Calculated properties

Al1 Ba1 In1 Te4 (P4/nbm, tetragonal) | hybrid DFT (HSE06) | calculated bandgap 1.84 eV
Al1 Ba2 Pd2 (Fdd2, orthorhombic) | DFT (r2SCAN) | total magnetic moment per atom 0.00 Bohr magnetons per atom
800 °C-grown MoSe2 + 30% MoTe2 alloy (anion share 0.6, Nb dopant at 10^20.6 atoms/cm³) | VASP (PBEsol with hybrid band edges) (remark: an upper limit) | base-10 logarithm of the compensating charge per cubic centimeter 12
Ga1 Mg1 Sc1 (P-62m, hexagonal) | DFT (PBE) | atomic volume 20.2 Å³/atom
Si: silicon with 1 Cu, 1 Si and 2 H added, in charge state +1, structure 9c94a3 | Our DFT code (PBEsol) | energy difference ΔE with respect to the starting configuration -1.42 eV
pyrite-type PdAs2 | DFT (r2SCAN) | formation enthalpy -0.34 eV/atom
Th2N2ICl (P4mm), face: (0 0 1) | r²SCAN+rVV10 | area fraction of {001} facets in the Wulff shape 69 %
BaNi2Si2 (I4/mmm), (103) surface, no spin | r²SCAN+rVV10 | surface energy γ 0.96 J m⁻²